r²SCAN+D3(BJ) gives AlGaN$_{2}$ (space group P3m1) (+2.4% biaxial strain parallel to (0001), zero out-of-plane strain) an average electron effective mass of 0.23 mₑ.
DFT (LDA) gives 3C-SiC (space group F-43m) (+4.5% biaxial strain in the (110) plane) an average electron effective mass of 0.29 mₑ. When unstrained SiC (zincblende, F-43m) is measured, the electron mass is 0.31 m_e.